First-principles data

r²SCAN+D3(BJ) run on Pt₄SSe₄Te₃ (Pm), 2D sheet, 2 monolayers finished: DOS near EF (about ±0.2 eV) = 0.231 states/eV per atom
HSE06 hybrid DFT run on MgCdIn4O8 (C2/m) finished: calculated widest gap in the density of states around EF = 1.969 eV, calculated HOMO-LUMO gap = 1.969 eV
OFR2 run on Hf₃Zr₂S₈Te₂ (P3̄m1), neutral Zr on the Hf site (site 2 of 2), cell size N_atoms = 45 finished: DOS near EF (about ±0.4 eV) = 0.248 states/eV per atom
HSE12 run on IrSn (P3̄m1) finished: DOS near EF (about ±0.4 eV) = 0.282 states/eV per atom